Within DFT-LDA, tetragonal HfO$_2$ (hafnium(IV) oxide) (space group No. 137) (sheared by +3.6% between the [001] and [110] axes) is found to have an energy relative to the unstrained cell of 1.587 meV/atom and a shear stress of 1.357 GPa.

Within GGA-PBEsol, orthorhombic ordered Mg$_{0.4}$Cd$_{0.6}$S$_{0.8}$Se$_{0.2}$ (space group No. 44) (biaxial ε$_∥$ = +0.75%, (001) plane) is found to have an energy relative to the unstrained cell of 0.390 meV/atom and a mean in-plane stress, positive in tension of 0.338 GPa.

Within r²SCAN, cubic CdO (cadmium monoxide) (space group No. 225) (uniaxial strain ε = -2.4% along [001]) is found to have an energy relative to the unstrained cell of 3.687 meV/atom, a uniaxial stress, positive in tension of -3.882 GPa and a density of states within about 0.2 eV of the Fermi level of 0.041 states/eV per atom.

Within MACE-MPA-0 (machine-learned potential), rhombohedral ordered In$_{0.25}$Ga$_{0.75}$P$_{0.5}$As$_{0.5}$ (space group No. 160) (sheared by +2.25% between the [0001] and [1$\bar{1}$00] axes) is found to have an energy relative to the unstrained cell of 1.066 meV/atom and a shear stress of 0.641 GPa.

hexagonal Cs$_3$AgTe (space group No. 176) (uniaxial strain ε = -1% along [0001]) was studied in GGA-PBEsol, where its energy relative to the unstrained cell equals 0.459 meV/atom and its uniaxial stress, positive in tension equals -0.283 GPa.

Within rVV10, rhombohedral Bi$_3$InS$_6$ (space group No. 160) (biaxial ε$_∥$ = +3%, (0001) plane) is found to have an energy relative to the unstrained cell of 13.54 meV/atom and a mean in-plane stress, positive in tension of 2.716 GPa.

Within r2SCAN+D3(BJ), AgNCO (space group P21/m) (-3% uniaxial strain along [100]) is found to have an energy relative to the unstrained cell of 1.210 meV/atom and a uniaxial stress, positive in tension of -0.958 GPa.

rock-salt titanium(IV) carbide (space group No. 225) (uniaxial [110] strain of +1.5%, laterally clamped) was studied in PET-OMat-S (machine-learned potential), where its energy relative to the unstrained cell equals 3.081 meV/atom and its uniaxial stress, positive in tension equals 6.339 GPa.

Within DFT-LDA, InAlP2 (space group P3m1) (+3% biaxial strain in the (0001) plane, other dimensions held) is found to have an energy relative to the unstrained cell of 21.87 meV/atom and a mean in-plane stress, positive in tension of 5.092 GPa.

Within r²SCAN, hexagonal ScInS$_2$ (space group No. 194) (biaxial ε$_∥$ = -4.5%, (0001) plane) is found to have an energy relative to the unstrained cell of 34.92 meV/atom and a mean in-plane stress, positive in tension of -5.939 GPa.

Within OFR2, rock-salt magnesium selenide (uniaxial [111] strain of -4.5%, laterally clamped) is found to have an energy relative to the unstrained cell of 17.55 meV/atom and a uniaxial stress, positive in tension of -6.365 GPa.

CaSn2 (space group P-3m1) (+4.5% uniaxial strain along [11-20], other dimensions held) was studied in GGA-PBEsol (remark: doubtful), where its energy relative to the unstrained cell equals 11.34 meV/atom.

trigonal BaTa$_2$O$_6$ (barium metatantalate) (space group No. 162) (biaxial ε$_∥$ = -0.8%, (0001) plane) was studied in PET-OMat-S (machine-learned potential), where its energy relative to the unstrained cell equals 1.723 meV/atom and its mean in-plane stress, positive in tension equals -2.146 GPa.

Within GGA-PBEsol, cubic ordered Cd$_{0.75}$Zn$_{0.25}$O (space group No. 215) ((110) plane strained biaxially by +1%, remaining dimensions unchanged) is found to have an energy relative to the unstrained cell of 2.253 meV/atom and a mean in-plane stress, positive in tension of 2.382 GPa.

monoclinic RbC$_2$N$_2$Br (space group No. 12) ((001) plane strained biaxially by -2.25%, remaining dimensions unchanged) was studied in WC (remark: doubtful), where its energy relative to the unstrained cell equals 1.894 meV/atom and its mean in-plane stress, positive in tension equals -0.360 GPa.

Within PET-OMat-S (machine-learned potential), monoclinic ordered In$_{0.75}$Ga$_{0.25}$Se$_{0.25}$S$_{0.75}$ (space group No. 6) (biaxial ε$_∥$ = -1%, (001) plane) is found to have an energy relative to the unstrained cell of 0.555 meV/atom and a mean in-plane stress, positive in tension of -0.345 GPa.

Within r2SCAN+D3(BJ), HfTi2S6 (space group P-31m) (-0.5% biaxial strain in the (0001) plane) is found to have an energy relative to the unstrained cell of 0.580 meV/atom and a mean in-plane stress, positive in tension of -0.927 GPa.

Within DFT-LDA, hexagonal Hf$_2$S (dihafnium sulfide) (space group No. 194) ((10$\bar{1}$0) plane strained biaxially by +2.4%, remaining dimensions unchanged) is found to have an energy relative to the unstrained cell of 22.91 meV/atom and a mean in-plane stress, positive in tension of 8.017 GPa.

Within GGA-PBEsol, rhombohedral ZnHfO$_3$ (space group No. 161) (uniaxial strain ε = -0.75% along [1$\bar{1}$00]) is found to have an energy relative to the unstrained cell of 0.427 meV/atom and a uniaxial stress, positive in tension of -1.591 GPa.

Within AM05, Ruddlesden–Popper Sr$_4$Ti$_3$O$_{10}$ (biaxial ε$_∥$ = +0.5%, (001) plane) is found to have an energy relative to the unstrained cell of 0.509 meV/atom and a mean in-plane stress, positive in tension of 1.551 GPa.

orthorhombic LaBiAl$_2$O$_6$ (space group No. 44) (uniaxial strain ε = -1.5% along [100]) was studied in SevenNet-0 (machine-learned potential), where its energy relative to the unstrained cell equals 1.927 meV/atom and its uniaxial stress, positive in tension equals -3.698 GPa.

Sn2GeSi (space group R3m) (+1.5% biaxial strain in the (0001) plane) was studied in r²SCAN, where its energy relative to the unstrained cell equals 4.898 meV/atom and its mean in-plane stress, positive in tension equals 1.930 GPa.

Within MACE-MPA-0 (machine-learned potential), paramontroseite VO2 (space group Pnma) (-2% biaxial strain in the (001) plane) is found to have an energy relative to the unstrained cell of 6.943 meV/atom and a mean in-plane stress, positive in tension of -3.148 GPa.

rhombohedral Sb$_4$Se$_3$ (space group No. 166) (uniaxial [1$\bar{1}$00] strain of +2%, laterally clamped) was studied in HSE06+D3(BJ), where its energy relative to the unstrained cell equals 3.454 meV/atom and its uniaxial stress, positive in tension equals 2.044 GPa.

O1-NiO2 (space group P-3m1) (+2.4% shear strain between [1-100] and [0001]) was studied in r2SCAN+D3(BJ), where its energy relative to the unstrained cell equals 0.166 meV/atom and its shear stress equals 0.216 GPa.

Within rVV10, In4TeSe2S (space group Cm) (-3% biaxial strain in the (100) plane) is found to have an energy relative to the unstrained cell of 12.47 meV/atom and a mean in-plane stress, positive in tension of -2.228 GPa.

Within GGA-PBEsol, trigonal In$_5$AlP$_4$As$_2$ (space group No. 156) (biaxial ε$_∥$ = +0.8%, (0001) plane) is found to have an energy relative to the unstrained cell of 1.392 meV/atom and a mean in-plane stress, positive in tension of 1.087 GPa.

Within r²SCAN, tetragonal Ga$_2$Se$_3$ (gallium sesquiselenide) (space group No. 109) (biaxial ε$_∥$ = +2.4%, (001) plane) is found to have an energy relative to the unstrained cell of 7.474 meV/atom and a mean in-plane stress, positive in tension of 1.697 GPa.

Within r²SCAN, tetragonal BeHg$_4$Se$_5$ (space group No. 82) (biaxial ε$_∥$ = -2%, (001) plane) is found to have an energy relative to the unstrained cell of 3.528 meV/atom and a mean in-plane stress, positive in tension of -1.083 GPa.

tetragonal SnSi$_2$ (space group No. 141) (biaxial ε$_∥$ = +1.6%, (110) plane) was studied in r²SCAN, where its energy relative to the unstrained cell equals 5.013 meV/atom and its mean in-plane stress, positive in tension equals 2.004 GPa.

SrCuO6I (space group P312) (+0.75% uniaxial strain along [1-100]) was studied in SevenNet-0+D3(BJ) (machine-learned potential), where its energy relative to the unstrained cell equals 0.201 meV/atom and its uniaxial stress, positive in tension equals 0.654 GPa.

fluorite CdF2 (space group Fm-3m) (-2.25% uniaxial strain along [111]) was studied in GGA-PBEsol, where its energy relative to the unstrained cell equals 1.341 meV/atom and its uniaxial stress, positive in tension equals -1.388 GPa.